crystal	symmetry	system	method	result
MgRh2In	Fm-3m	-	GGA-PBEsol	N(E) within ~0.2 eV of EF 0.336 states/eV per atom
intermetallic NbCo4Al	F-43m	uniaxial strain ∥ [001]: -0.75%	WC	N(E) within ~0.2 eV of EF 1.238 states/eV per atom
full-Heusler FeCo2Ga	-	uniaxial strain ∥ [111]: +1.5%	rSCAN	N(E) within ~0.2 eV of EF 0.412 states/eV per atom; mean magnitude of the group velocity on the Fermi surface 4.766 10⁵ m/s; degree of spin polarisation around EF -10.24 %; largest local spin magnetic moment μ_spin 2.929 μB
intermetallic NbPt3	Pm-3m	(001) in-plane biaxial strain of +0.5%	HSE	N(E) within ~0.2 eV of EF 1.094 states/eV per atom; mean magnitude of the group velocity on the Fermi surface 2.852 10⁵ m/s; strain energy 0.377 meV/atom; average in-plane normal stress (+ tensile, − compressive) 1.101 GPa
lutetium iron silicide LuFe2Si2	I4/mmm	-	GGA-PBEsol	N(E) within ~0.2 eV of EF 0.975 states/eV per atom
intermetallic Al3Ru2	P-3m1	keeping the Al3Ni2 lattice	GGA-PBEsol	N(E) within ~0.2 eV of EF 0.271 states/eV per atom
titanium palladium antimonide Ti6PdSb	Pm-3	-	WC	N(E) within ~0.2 eV of EF 1.037 states/eV per atom
intermetallic Sc3Pb	P63/mmc	-	GGA-PBEsol	N(E) within ~0.2 eV of EF 1.942 states/eV per atom; polycrystalline shear modulus in the Voigt-Reuss-Hill approximation 33.33 GPa; Hill-averaged Young's modulus 85.94 GPa; c11 101.7 GPa; c12 51.08 GPa; c13 47.30 GPa
hafnium niobium selenide Hf2NbSe6	R-3	-	HSE06+D3(BJ)	N(E) within ~0.2 eV of EF 0.341 states/eV per atom
InGaAl2N3P	Pm	-	LDA	N(E) within ~0.2 eV of EF 0.058 states/eV per atom
GaInNAs	Pmn21	biaxially strained by -3% in the (001) plane, cell otherwise fixed	optB88-vdW	N(E) within ~0.2 eV of EF 0.029 states/eV per atom; strain energy 22.42 meV/atom; average in-plane normal stress (+ tensile, − compressive) -6.511 GPa
intermetallic TiTaCu2	P2/m	-	r²SCAN	N(E) within ~0.2 eV of EF 0.703 states/eV per atom; mean magnitude of the group velocity on the Fermi surface 4.199 10⁵ m/s